DFT results

compound; space group; case; functional; remark; result
amorphous Al2O3 with 7.2 OH per 100 Å² of surface; -; "reaction O-[C2H5]* + MoO2Cl2 → O-MoOCl2(O[C2H5])* at a full inhibitor layer of iodoethane (bound by EtI + H* → C2H5* + HI; 4.5 per nm²), less one molecule per cell,, surface cell area 1.11 nm²"; HSE06-D3(BJ)//r2SCAN+rVV10; "not checked against measurements; one patch of a glass that a learned potential made; the slab has a lower form"; "apparent activation energy relative to the separated reactants 1.65 eV; surface reaction barrier starting from the adsorbed state 2.87 eV; adsorbed-product state energy with respect to the isolated reactants -0.87 eV"
O_i in W(001)/o-Hf0.5Zr0.5O2/W(001); -; 6.6 Å from the electrode's outer plane at interface 1, in the orthorhombic Hf0.5Zr0.5O2, 7.5×10¹³ per cm²; LAK; "one site in one model; the defect moves or rebonds away from this site; includes a wider rearrangement of the stack; far spins add noise; only one void was searched; not checked against measurements"; formation energy with the electron reservoir at the electrode Fermi level and O2 molecules as the atomic reservoir -4.77 eV
Te-alloyed polar Pca2₁ Hf0.5Zr0.5O2 with Te on 6.25% of cation sites; -; stress-free, one Hf15Zr15Te2O64 SQS, monodomain, 1 = long axis, 3 = polarization direction with fluorite as the nonpolar reference; DFT-r2SCAN; not checked against measurements; "d33 -0.9 pm/V; d31 -4.4 pm/V; d32 -1.7 pm/V; d15 -3.7 pm/V; d24 7.4 pm/V; thin-film piezoelectric coefficient d33,f along c, substrate-clamped -2.64 pm/V"
free-standing (001) slab of polar orthorhombic (Pca21) Hf0.5Zr0.5O2 with 4 cation layers; -; polar c axis, alternating Hf/Zr planes, 1 × (F⁻ added to the positive face, O → F on the negative face) per 26 Å² surface cell; r2SCAN on r2SCAN+rVV10 geometries; not checked against measurements; "E_surf (mean of both faces, relative to the crystal and free HF and H2O at 0 K) 1.04 J/m^2; formation energy relative to bulk monoclinic P21/c and gas-phase HF and H2O at 0 K 486.6 meV per cation; ΔE_bulk of the parent phase relative to the m-phase (P21/c) 55.3 meV per cation; vacuum level difference between the polar faces (positive minus negative) -1.02 eV"
pseudomorphic Os film on Mo(110); -; 2-monolayer film; r2SCAN+rVV10; -; "work function Φ 5.22 eV; shortest distance between the first layer and substrate Mo atoms 2.69 Å; first-layer Bader charge per atom -0.20 e; absolute value of the Hirshfeld-projected spin moment per atom, top layer 0.00 Bohr magnetons; d-band center of the topmost atomic layer (EF = 0) -1.73 eV"
La_Al point defect in a-Al2O3 sandwiched by Mo(110) contacts; -; 4-fold O-coordinated site in a-Al2O3, 5.6 Å from the electrode's outermost plane at interface 1, 8.9×10¹³ cm⁻²; DFT-HSE06; "one site in one model; includes a wider rearrangement of the stack; a hybrid's energy for a metal is a doubtful reference; not checked against measurements"; formation energy at the electrode's Fermi level (against double hcp La and fcc Al) -1.34 eV
one H atom in Cu(111) (substitutional site, top surface layer); -; H sits at the side of the vacancy, whose formation is included; r2SCAN+rVV10 on rescaled rev-vdW-DF2 geometries; "the same calculation in rev-vdW-DF2 missed its lab check on pure metals; metastable, as the impurity lies lower away from the site"; "substitution energy (H taken from gaseous ½ H2, Cu returned to solid Cu) 1.05 eV; segregation energy ΔE_seg referenced to a like site 4.1 Å beneath the surface (negative values favour this site) -0.28 eV"
substitutional N on the O site in amorphous Ga-Zn-O (Ga:Zn = 5:1); -; O site, first coordination shell in the undefected structure: 3 Ga at 1.83, 1.86, 1.93 Å; HSE06 (relaxed in HSE06); "a learned potential made the glass; not checked against measurements, and a related check on crystals missed; one site in one model; includes a lasting rearrangement of the glass"; "(−1/0) thermodynamic transition level below the conduction band edge 1.39 eV; (−1/+1) thermodynamic transition level above the valence band edge 1.92 eV; (−1/0) thermodynamic transition level above the valence band edge 2.04 eV"
interstitial hydrogen close to the interface between Al2O3 and Al0.25Ga0.75N(0001); -; 5.0 Å into the Al0.25Ga0.75N from interface 2, the N face, (000-1), of Al0.25Ga0.75N against Al2O3, bonded to 1 Ga + 1 N at charge +1, bonded to 1 Al + 2 Ga at charge -1; DFT-HSE06; one site in one model; "net spin magnetic moment in charge state 0 1 Bohr magnetons; intrinsic atomic orbital (IAO) partial charge of H in charge state 0 0.04 e; Hirshfeld spin moment of the H atom carrying the most spin, charge state 0 0.35 Bohr magnetons"
amorphous Al2O3 capped with amorphous HfO2; -; "O atom (bonded to 2 Al at 1.75 to 1.77 Å with an angle of 110°; 4.8 Å into the amorphous Al2O3 from the interface) in a stack"; HSE06 ΔSCF; "atoms' shifts narrowly missed their lab check; one small model of the interface; the band offset between the layers probably has the wrong sign"; O 1s BE shift (reference: mean peak position inside the amorphous HfO2 film) 0.33 eV
gaseous PdCl2(PMe3); -; name: dichloro(trimethylphosphine)palladium; ωB97X-D3(BJ); -; "minimum Pd–Cl distance between central atom and ligand 2.253 Å; largest Pd–Cl separation between centre and ligand 2.268 Å; Pd-P internuclear distance 2.156 Å; Cl-Pd-Cl bond angle 175 degrees; min ∠Cl-Pd-P 88 degrees; largest angle subtended at Pd by Cl and P 96 degrees"
β-Ga2O3; C2/m; Fe on Ga's site next to interstitial H, charge +1, at a 6-fold site of Ga, Cs symmetry, local vibrational mode: the highest of 3, mainly a stretch of O-H; DFT-r2SCAN; -; "KE(defect H)/KE(mode) 0.91; fraction of the mode's kinetic energy on one O atom 1.06 Å from the defect H atom 0.08"